With dielectric-dependent r2SCAN hybrid on r2SCAN geometries, we obtain for Si substituting for C at the Si-core 30° basal Shockley partial dislocation in SiC (carborundum) (P6₃mc, no. 186) (4H polytype, Burgers vector 1/3⟨1-100⟩, line along ⟨11-20⟩, glide plane (0001), core structure: glide set, with its core atoms paired along the line, one defect per 12.3 Å of line) (remark: the same calculation in r2SCAN missed its lab check in Si) a segregation energy to the dislocation for charge state 0, sign chosen so that positive means attraction of 1.44 eV.
Calculations on an O atom (bonded to 2 In and 1 Ga; 3.85 Å from the defect) at an O vacancy (charge 0; the missing O was bonded to 3 Ga; nearest metals Ga at 1.5 Å, Ga at 1.5 Å, Ga at 2.4 Å, Ga at 3.0 Å and Ga at 3.0 Å) in amorphous In-Ga oxide (In:Ga = 1:2) with r2SCAN (remark: such values missed their lab check; a learned potential made the glass) yield a C_Q (e²qQ/h) of ¹⁷O of 3.03 MHz and an asymmetry parameter of the nuclear quadrupole interaction of 0.89.
Calculations on argon at an interstitial site in HfN (hafnium(III) nitride) (Fm3̄m, no. 225) (Ar takes a site of N and pushes that atom out, under 1 bar of Ar, if no compound forms) with PBEsol on rescaled r2SCAN geometries (remark: not checked against measurements; the small cell strains the interstitial, raising its energy) yield a log10 of the equilibrium concentration of dissolved Ar in atoms per host atom at 100 °C of -190.0, a log10 of the equilibrium concentration of dissolved Ar in atoms per host atom at 400 °C of -108.3 and a log10 of the equilibrium concentration of dissolved Ar in atoms per host atom at 800 °C of -70.4.
Calculations on a Zn atom (bonded to 5 O; to 4 O without the defect; 3.30 Å from the defect) at interstitial H (charge -1; as a hydroxyl; nearest metals Zn at 2.3 Å, In at 2.5 Å, Zn at 2.5 Å, Zn at 2.7 Å and In at 3.0 Å) in amorphous In-Zn oxide (In:Zn = 1:1) with HSE06 on r2SCAN geometries (remark: such values missed their lab check; a learned potential made the glass; it may ionize in a larger cell; metals trap two of the electrons, and in HSE06 such forms are almost never as stable as charge +1; includes a lasting rearrangement of the glass) yield a ⁶⁷Zn NMR quadrupolar coupling parameter C_Q of -19.6 MHz.
Calculations on the recoil ejection of Hf(NH3) from the surface of aminated monoclinic HfO2(001), with 3.8 bridging NH2 and 3.8 bridging OH per nm², then modified (added HF: 0.9 per nm²) (kick along the outward normal to the group Hf(NH3) as a whole, which has 5 Hf-O and 1 Hf-F bonds to the surface and whose Hf lies 2.72 Å below the highest atom, 1.06 nm² cell at 0 K, one trajectory after a recoil of 19.27 eV) with r2SCAN molecular dynamics (remark: may be off, as the trajectory didn't conserve energy well) yield a ΔE_pot at 130.3 fs of 11.83 eV, a ΔE_pot at 161.8 fs of 11.98 eV, a ΔE_pot at 196.3 fs of 13.21 eV, a ΔE_pot at 241.3 fs of 14.47 eV, a ΔE_pot at 292.3 fs of 15.15 eV and a ΔE_pot at 347.8 fs of 13.06 eV.
Calculations on SiO₂ (silicon(IV) oxide) (P4₁2₁2, no. 92) (α-cristobalite structure, in tension along [100], other stresses relaxed) with r2SCAN yield a Cauchy stress at 8.8% tensile strain of 5.84 GPa, a Cauchy stress at 9.1% tensile strain of 6.33 GPa, a Cauchy stress at 9.4% tensile strain of 6.86 GPa, a Cauchy stress at 10% tensile strain of 7.88 GPa, a Cauchy stress at 12.5% tensile strain of 11.9 GPa and a Cauchy stress at 15% tensile strain of 16.0 GPa.
With HSE06 ΔSCF on r2SCAN+rVV10 geometries, we obtain for a C atom (bonded to 2 H, N and C; one of 2 alike) of intact adsorbed SiH3(NEt2) on amorphous Al₂O₃ with a surface OH density of 7.2 nm⁻² (coverage 0.90 per nm²) (remark: not checked against measurements; one small patch, and a learned potential made the glass; the surface is metastable, as it has a lower form) a core-level C 1s binding-energy shift (relative to C bonded to 2 H, N and C in gaseous SiH3(NEt2)) of -0.19 eV.
Calculations on Ni(CH3CH(CH2)CH3)Cl adsorbed on Al-terminated Ni2Al3(10-11) with rev-vdW-DF2 (remark: this method missed its lab check) yield a formation energy ΔE_f with respect to solid nickel and gaseous CH₄, HCl and H₂ of -0.38 eV.